Calculations on In2 La6 Sb1 [P-62m] with DFT (r2SCAN) yield an electronic DOS at the Fermi energy of 0.82 per eV per atom.

Calculations on Al1 In2 [C2/c] with DFT (r2SCAN) yield an elastic constant C11 of 60.8 GPa, an elastic constant C12 of 43.0 GPa, an elastic constant C13 of 47.8 GPa, an elastic constant C22 of 64.0 GPa, an elastic constant C23 of 42.3 GPa and an elastic constant C33 of 60.4 GPa.

With DFT (r2SCAN), we obtain for Ba1 Mo1 O6 Se1 [P2₁/c] an average QTAIM atomic volume of Ba of 24.2 Å³, an average QTAIM atomic volume of Mo of 9.1 Å³, an average QTAIM atomic volume of Se of 14.7 Å³ and an average QTAIM atomic volume of O of 14.3 Å³.

With r²SCAN+U+rVV10, we obtain for Br8 Ca1 Mn2 Rb1 [P-3] a volume of 32 A^3/atom.

With DFT (r2SCAN), we obtain for stannite copper cadmium germanium selenide [I-42m] a ratio of bulk to shear moduli (K/G) of 2.57, a longitudinal acoustic velocity of 4.15 km/s, a shear wave velocity of 2.10 km/s, an average acoustic velocity of 2.36 km/s, a Debye temperature θ_D of 246 K and a lower limit of lattice thermal conductivity of 0.57 W m⁻¹ K⁻¹.

With hybrid DFT (HSE06), we obtain for Hg1 O8 Sc1 Tc2 [P-3m1] a maximum magnitude of the atomic-sphere moment μ(Tc) of 0.21 μ_B.

With hybrid DFT (HSE06), we obtain for F5 O1 V2 [P1] a calculated smallest direct gap of 2.95 eV.

With r²SCAN with spin–orbit coupling, we obtain for Cl3 Li13 N10 P4 [Fm-3m] a SOC-induced valence-band spin splitting of 0.00 meV, a valence-band spin-splitting coefficient α of 0.00 eV Å, a CB spin splitting of 0.00 meV and a spin-splitting strength α in the conduction band of 0.00 eV Å.

With DFT (r2SCAN), we obtain for Ir2 Zn3 Zr3 [P-62m] an average partial charge on zirconium by Bader partitioning of 1.62 e, an average partial charge on iridium by Bader partitioning of -1.91 e and an average partial charge on zinc by Bader partitioning of -0.34 e.

With r²SCAN+rVV10, we obtain for C₁₂H₁₀Cl₂HgN₂ [P-1] an energy above hull (E_hull) of 258 meV atom⁻¹, a cohesive energy per atom of 4.85 eV atom⁻¹, a density of 2.52 g/cm3 and a ΔE_f with SOC of -0.079 eV atom⁻¹.

Calculations on K1 O6 S1 V1 [P2₁2₁2₁] with DFT (r2SCAN) yield a heat of formation of -2.1 eV atom⁻¹.

With DFT (r2SCAN), we obtain for HfZr2NiIr2Al3 [Amm2] an ε_2^inter(0.5 eV) of 52, an ε_2^inter(0.75 eV) of 25, an ε_2^inter(1 eV) of 24, an ε_2^inter(1.25 eV) of 28, an ε_2^inter(1.5 eV) of 37 and an ε_2^inter(2 eV) of 22.

Calculations on Ni1 O2 Rh1 [Pmmm] with r²SCAN+U yield a Ni 3d PDOS at E_F (states/eV/Ni atom) of 0.27, a Rh 4d PDOS at E_F (states/eV/Rh atom) of 1.10 and an O 2p PDOS at E_F (states/eV/O atom) of 0.15.

With DFT (r2SCAN), we obtain for B4 Ge1 O7 [Pmn2₁] an average partial charge on germanium by Bader partitioning of 1.44 e, an average partial charge on boron by Bader partitioning of 2.44 e and an average partial charge on oxygen by Bader partitioning of -1.60 e.

Calculations on Cd3 La1 P3 [P6₃/mmc] with DFT (r2SCAN) yield a distance between the nearest cadmium and phosphorus atoms of 2.49 angstrom and a distance between the nearest lanthanum and phosphorus atoms of 3.01 angstrom.

Calculations on Fe2 Pt9 Ta1 [P4/mmm] with DFT (r2SCAN) yield a net magnetization of 0.0 Bohr magnetons per atom.